{"compound": "ZrAu3NaSe2S2", "space_group": "Cmm2", "method": "DFT (PBEsol)", "remark": "doubtful: two programs disagree under PBEsol", "V/N [Å³ per atom]": 25}
{"compound": "Ni5U", "space_group": "F-43m", "system": "+3% biaxial strain in (001), no Poisson relaxation", "method": "B3LYP+SOC", "strain energy per atom [meV atom⁻¹]": 25.93, "mean in-plane stress σ_∥ (positive = tensile) [GPa]": 9.822}
{"compound": "magnesium aluminium oxide spinel", "method": "DFT (PBEsol)", "hole effective mass (harmonic mean over directions) [m0]": 2.663}
{"compound": "NbCu3SeTe3", "space_group": "R3m", "method": "DFT (PBEsol)", "lowest optical phonon frequency at Γ (imaginary shown as negative) [cm⁻¹]": 59.13, "orientationally averaged electronic relative permittivity ε_r,∞": 9.953, "polarization-averaged long-wavelength refractive index": 3.155}
{"compound": "TaSi2C3", "space_group": "P3m1", "method": "r²SCAN+rVV10", "formation energy from the elements [eV per atom]": 0.5}
{"compound": "GaFeLa2C", "space_group": "P4/mmm", "method": "DFT (PBEsol)", "density of states N(E) averaged over approximately E_F ± 0.2 eV [states/eV per atom]": 0.616, "spin polarisation near the Fermi level [%]": 3.11, "largest on-site spin moment [Bohr magnetons]": 0.612}
{"compound": "AgC2N3 (silver(I) dicyanamide)", "space_group": "Pnma", "system": "4 GPa", "method": "DFT (PBEsol)", "calculated lowest direct band-gap energy E_dir [eV]": 3.049}
{"compound": "NpN (neptunium mononitride)", "space_group": "P63mc", "method": "DFT (r2SCAN)", "magnetic moment per atom [μ_B/atom]": 2.0, "measured": "NpN (NaCl type, Fm-3m): saturation moment per atom 0.7 μB"}